| Formula | Space group | Functional | Surface energy [J/m²] |
|---|---|---|---|
| (111)-oriented Cu2BeSnTe4 surface | No. 121 | r2SCAN | 0.39 |
| (110)-oriented ZrTa2N surface | No. 129 | r2SCAN | 2.22 |